* Sc4Ru3Pd (P4/mmm): DFT (r2SCAN) modulus of elasticity in shear 59.8 GPa, elastic modulus (E) 158 GPa, Poisson ratio (ν) 0.32, density ρ 7.39 g/cm3, bulk modulus 145 GPa, universal elastic anisotropy (A_U) 0.27
* triclinic C₇H₆ClNO₅ (P-1, no. 2): r²SCAN+rVV10 shifted to the HSE06 gap zero-frequency electronic refractive index 1.80, ε_∞ 3.23, real refractive index (589 nm) 1.86, long-wavelength refractive-index anisotropy 0.447, birefringence (λ = 589 nm) 0.522, reciprocal dispersive power 14
* tetragonal Rb₂CuAuBr₆ (I4/mmm, no. 139): hybrid DFT (HSE06) theoretical lowest direct bandgap 0.77 eV, theoretical E_g^SOC 0.73 eV, theoretical smallest direct gap including spin–orbit coupling (SOC) 0.80 eV
* triclinic C₂₈H₂₈CuN₂O₈ (P-1, no. 2): r²SCAN+rVV10 N magnetic moment 0.05 Bohr magnetons, Cu magnetic moment 0.67 Bohr magnetons
* LaScNi2Si4 (Amm2): DFT (r2SCAN) mean Bader basin volume V_Bader of La 19.8 Å^3, mean Bader basin volume V_Bader of Sc 11.7 Å^3, mean Bader basin volume V_Bader of Ni 15.0 Å^3, mean Bader basin volume V_Bader of Si 17.4 Å^3
* tetragonal Ho₂Ti₃Si₄ (P4₁2₁2, no. 92): DFT (r2SCAN) Ho local moment (4f moments not included) 0.04 Bohr magnetons
* orthorhombic CaIr₂B₂ (Fddd, no. 70): DFT (r2SCAN) heat of formation -0.78 eV atom⁻¹
* orthorhombic CaAg₃F₆ (Cmmm, no. 65): DFT (r2SCAN) first-neighbor distance r(Ag–F) 2.09 Å, first-neighbor distance r(Ca–F) 2.31 Å